Q: What does PBE give for ZnSiN2 (space group P3m1)?
A: The hole mass (harmonic mean over directions) is 0.627 m_e, the shear modulus (Hill average) is 83.24 GPa, the Young's modulus (Hill average) is 211.8 GPa, the elastic constant C11 is 268.4 GPa and the elastic constant C12 is 96.58 GPa.

Q: What does r2SCAN give for Ta2S5 (space group Cmmm)?
A: The volume is 25 Å³ per atom.